Computed values

reaction MoO2(acac)2* → MoO2(acac)* + acac* on Mo(321) precovered with 1.2 acac per nm², 1.67 nm² cell, acac: acetylacetonate; rev-vdW-DF2 (remark: this method missed its lab check on clean surfaces' barriers; the barrier may be far too high, as the path may not begin at the reactant's lowest pose; DFT didn't follow the whole path); activation barrier from the adsorbed reactant: 0.89 eV; energy of the transition state relative to the gas-phase reactant: -5.29 eV
reaction Al(CH3CH(CH2)CH3)I2* → AlI2* + CH3CH(CH2)CH3* on Al/Cu-terminated θ-CuAl2(101); RPBE//rev-vdW-DF2; activation barrier from the adsorbed reactant: 0.86 eV; energy of the transition state relative to the gas-phase reactant: 0.20 eV
the reaction HCHO* → HCO* + H* on Ir(111) precovered with 7.8 Cl per nm², 1.03 nm² cell; optB88-vdW//rev-vdW-DF2 (remark: the same calculation in rev-vdW-DF2 missed its lab check on clean surfaces' barriers; the layer rearranges into a higher form than its reference, and a lower one may exist; an adsorbed state may be short-lived; the search may have missed a lower arrangement of the layer); activation barrier from the adsorbed reactant: 0.41 eV
the reaction Ru(Me-amd)2(CO)2* → Ru(Me-amd)2(CO)* + CO* on Ru(0001), Me-amd: N,N'-dimethylacetamidinate; r2SCAN+rVV10//rev-vdW-DF2 (remark: the same calculation in rev-vdW-DF2 missed its lab check; the barrier may be far too high, as the path may not begin at the reactant's lowest pose); activation barrier from the adsorbed reactant: 0.33 eV; energy of the transition state relative to the gas-phase reactant: -5.19 eV
reaction Rh(CH2CHCHCH2)(Cp)* → Rh(CH2CHCHCH2)* + (Cp)* on Rh(100); RPBE//rev-vdW-DF2 (remark: an adsorbate's ring lies on the surface, and has nearly left its metal; it probably has a faster way to split); activation barrier from the adsorbed reactant: 0.46 eV
reaction Ru(C6H6)(chd)* → Ru(C6H6)* + chd* on Al-terminated RuAl(100) precovered with 6.2 CH3 per nm², 1.61 nm² cell, chd: 1,3-cyclohexadiene; r2SCAN+rVV10//rev-vdW-DF2 (remark: the same calculation in rev-vdW-DF2 missed its lab check on clean surfaces' barriers; the path may rise further; only an estimate, as no saddle converged; further bonds break past the saddle); activation barrier from the adsorbed reactant: 4.47 eV; energy of the transition state relative to the gas-phase reactant: 3.58 eV
surface reaction MoCl5(a) → MoCl4(a) + Cl(a) on the Si termination of tetragonal MoSi2(112) in the presence of 6.5 preadsorbed Cl atoms per nm², 1.24 nm² cell; optB88-vdW//rev-vdW-DF2 (remark: the same calculation in rev-vdW-DF2 missed its lab check on clean surfaces' barriers; the surface itself rearranges; the layer rearranges into a higher form than its reference, and a lower one may exist; an adsorbed state may be short-lived; the barrier may be far too high, as the path may not begin at the reactant's lowest pose; the saddle has no imaginary mode on a rigid slab; may include a further rebuilding of the surface; the saddle is mainly another motion than the bond's breaking; further bonds break past the saddle); activation barrier from the adsorbed reactant: 1.82 eV
reaction iPr-dad* → CH3CH(CH3)NCHCH* + CH3CH(CH3)N* on Al-terminated NiAl(100), iPr-dad: 1,4-diisopropyl-1,4-diazabutadiene; optB88-vdW//rev-vdW-DF2 (remark: the same calculation in rev-vdW-DF2 missed its lab check); activation barrier from the adsorbed reactant: 0.59 eV; energy of the transition state relative to the gas-phase reactant: -3.75 eV
reaction Co(EtCp)2* → Co(EtCp)* + (EtCp)* on Si-terminated CoSi2(111) precovered with 4.7 I per nm², 1.49 nm² cell; rev-vdW-DF2 (remark: this method missed its lab check on clean surfaces' barriers; includes a transfer of charge that depends on the cell, and is probably overstated; DFT didn't follow the whole path); activation barrier from the adsorbed reactant: 2.44 eV